Computed values

Within DFT-r2SCAN, rhombohedral Mn3Co3Ga2 (space group R3m) is found to have a net spin moment of 0.8 μB/atom.